Formula; Case; Theory; Remark; ²⁹Si HFC A_xx (principal value of smallest magnitude) [MHz]; Middle principal silicon-29 HFC value by magnitude [MHz]; Largest-magnitude principal value of the ²⁹Si hyperfine tensor [MHz]
c-Si; carbon–vacancy pair, charge -1, spin 1/2, about Cs symmetry, nucleus: Si with 4 Si at 2.36 Å, 5.91 Å from the atom with the most spin, mean of 2 alike; hybrid DFT (HSE06); the isotropic part lacks core polarization; -9.47; -9.90; -15.5